First-principles data

Q: What does DFT (LDA) give for MoReSe4 (P-6m2, hexagonal)?
A: The DOS near E_F (about ±0.2 eV) is 0.623 states/eV per atom and the maximum local spin moment is 0.000 μB.

Task: estimate the DFT (PBE) result for Zr2Ta2WRe (C2/m, monoclinic).
Answer: DOS near E_F (about ±0.2 eV) 0.635 states/eV per atom

Task: estimate the DFT (PBE) result for Ga2NSb (P3m1, trigonal).
Answer: DOS near E_F (about ±0.2 eV) 0.378 states/eV per atom

Q: What does DFT (LDA) give for SrCu2O3 (Cmmm, orthorhombic)?
A: The DOS near E_F (about ±0.2 eV) is 0.310 states/eV per atom.

Task: estimate the DFT (r2SCAN) result for Sn3Ge5 (Cm) (+6.75% shear strain between [010] and [100]).
Answer: DOS near E_F (about ±0.2 eV) 0.122 states/eV per atom, energy difference ΔE with respect to the unstrained lattice 10.97 meV/atom and shear component of the stress tensor 1.875 GPa

Q: What does DFT (PBEsol) give for Zr4CN3 (Pm-3m)?
A: The DOS near E_F (about ±0.2 eV) is 0.298 states/eV per atom.

Q: What does DFT (PBE) give for YPb3 (Pm-3m, cubic)?
A: The DOS near E_F (about ±0.2 eV) is 0.621 states/eV per atom, the Fermi-surface average of v_F is 6.195 10⁵ m/s, the arithmetic mean of the Voigt and Reuss shear moduli is 9.72 GPa, the isotropic Young's modulus in the Voigt–Reuss–Hill (VRH) scheme is 27.36 GPa, the C11 is 53.77 GPa and the C12 is 46.45 GPa.

Task: estimate the DFT (PBEsol) result for Hf2Ta3C5 (R-3m) (+0.5% uniaxial strain along [1-100]).
Answer: DOS near E_F (about ±0.2 eV) 0.255 states/eV per atom, energy difference ΔE with respect to the unstrained lattice 0.370 meV/atom and applied uniaxial stress (σ > 0 for tension) 2.486 GPa